Simulation summary

Calculations on the reaction SiH3CH3* → CH3* + SiH3* on Ni/Si-terminated NiSi(111) precovered with 1.9 (Cp) per nm² (1.54 nm² cell) with RPBE//rev-vdW-DF2 (remark: the clean surface was searched harder than the layer; only an estimate, as no saddle converged; the clean surface's cell may differ in width; it binds differently on the clean surface) yield a transition-state energy relative to that on the clean surface, both referenced to the gas phase of -0.26 eV. Calculations on an erbium-for-tin substitution in ordered inverse spinel Zn2SnO4 [P4122] with r2SCAN yield a QTAIM charge of the Er atom with the defect in the +1 charge state of 2.14 e and a QTAIM charge of the Er atom with the defect in the -1 charge state of 2.16 e. With transition-state theory on PBEsol with r²SCAN+rVV10's prefactor, we obtain for isolated Pt(ads) at step B (triangular microfacet) of Os(0001) (remark: the same calculation in r2SCAN+rVV10 missed its lab check on barriers) an interlayer mass-transport rate per path, hopping mechanism, downward, at 25 °C of 4.9e+06 s⁻¹, an interlayer mass-transport rate per path, hopping mechanism, downward, at 100 °C of 5.8e+07 s⁻¹, an interlayer mass-transport rate per path, hopping mechanism, downward, at 250 °C of 9.7e+08 s⁻¹ and an interlayer mass-transport rate per path, hopping mechanism, downward, at 400 °C of 4.6e+09 s⁻¹. With BEEF-vdW on rev-vdW-DF2 geometries, we obtain for an ordered monolayer of the phosphonic acid C12H27O3P (R-PO(OH)2 → RPO3H* + H*, R = dodecyl, H* on a surface anion) on bare tetragonal SrTiO3(001), SrO-ended (remark: this kind of calculation missed its lab check; at one density or more, protons moved, so the layer isn't quite the equation's product; at one density or more, includes a rearrangement of the surface) a coverage Γ of lowest E per molecule (tested at 2.2, 3.3 and 4.95) of 2.20 molecules/nm². Calculations on the gas-phase dissociative ionization e⁻ + MnCp(CO)2(PF3) → MnCp(CO)(PF3) + CO⁺ + 2 e⁻ with B2GP-PLYP-D3(BJ)//ωB97X-D3(BJ) (remark: not checked against measurements; the double hybrid and the other functionals disagree; a ground state's spin is unsure; spin-contaminated) yield a thermodynamic threshold (T = 0 K) of 17.45 eV. With PBEsol ΔSCF on HSE06 geometries, we obtain for a Si atom (bonded to 3 O at 1.64 to 1.69 Å and 1 N at 1.67 Å; bonded to the added N; 0.6 Å into the amorphous SiO2 from the interface) at an O vacancy with added N (charge -1; 0.3 Å into the monoclinic HfO2 from the interface) in a stack of monoclinic HfO2(001) on amorphous SiO2 (remark: atoms' shifts narrowly missed their lab check; one small model of the interface; the frozen core made Si's shifts 12% too large in test molecules) a defect-induced shift in the Si 2p binding energy of the same atom of -1.14 eV, an initial-state component of the Si 2p CLS vs. the same atom in the defect-free cell of -0.94 eV and a final-state relaxation contribution to the Si 2p BE shift vs. the same atom with no defect of -0.20 eV. Calculations on a Lu–Sn defect pair (LuHf–SnHf) in monoclinic hafnia (charge +1, spin 1, about C1 symmetry, nucleus: Lu with 7 O at 2.19 to 2.38 Å, part of the defect, 2.23 Å from the atom with the most spin) with HSE06 yield an atomic spin population (Voronoi partitioning) of 0.008 electrons, a p-orbital spin population in the atom's PAW sphere of 0.003 electrons, a d-orbital spin population in the atom's PAW sphere of -0.001 electrons and a f-electron spin density integrated over the atomic PAW sphere of 0.007 electrons. With r2SCAN, we obtain for Mg on Si's site next to interstitial H in alpha-quartz SiO2 [P3221] (in its lowest form at each charge) (remark: not checked against measurements) a defect relaxation volume in charge state -1 at E_F = E_VBM of 18.2 Å^3, a relaxation volume of the defect with charge -1, electron chemical potential at the CBM of 3.3 Å^3, a rate of change of the formation energy with equibiaxial tensile strain in (001), charge -1, Fermi level at the top of the valence band of -111 meV/%, a lowest slope of formation energy vs. tensile strain among defect orientations, uniaxial stress along [100], charge -1, Fermi level at the valence band maximum of -72 meV/% and a max ∂E_form/∂ε for [100] uniaxial stress, tension positive, maximum taken over orientations, charge state q = -1, ε_F = VBM of 0 meV/%. With HSE06 on r²SCAN geometries, we obtain for a Zn atom (bonded to 4 O; 3.74 Å from the defect) at an O vacancy (charge +2; the missing O was bonded to 2 Ga and 1 Zn; nearest metals Zn at 2.3 Å, Ga at 2.9 Å, Ga at 2.9 Å, Zn at 3.0 Å and Zn at 3.2 Å) in amorphous GaZnO_x (Ga/Zn = 1/5) (remark: such values missed their lab check; a learned potential made the glass; includes a lasting rearrangement of the glass) a C_Q(⁶⁷Zn) of 30.3 MHz. Calculations on the elementary step CCCHO* + * → CCCO* + H* on Rh(100) with optB88-vdW//rev-vdW-DF2 (remark: not checked against measurements) yield a ΔE_r (each adsorbed species calculated separately) of 0.10 eV. Calculations on an O atom (bonded to 2 In and 2 Zn; 2.93 Å from the defect) at an O vacancy (charge 0; the missing O was bonded to 3 In; nearest metals In at 1.9 Å, In at 1.9 Å, In at 2.3 Å, Zn at 3.5 Å and Zn at 3.5 Å) in amorphous InGaZnO_x (In/Ga/Zn molar ratio 3/1/2) with r2SCAN (remark: not checked against measurements; a learned potential made the glass; with the core hole its sign may differ) yield an initial-state chemical shift of the O 1s binding energy from its mean in the defect-free film of -0.19 eV and an initial-state O 1s core-level binding energy shift relative to the same atom in the defect-free structure of 0.01 eV. With PBE0-D3(BJ)//ωB97X-D3(BJ), we obtain for the formation of Si(CH₃)₃ and CHF₃ from SiH(CH₃)₃ and CF₃ via gas-phase abstraction a molar reaction enthalpy Δ_rH at T = 298 K of -50.2 kJ mol⁻¹.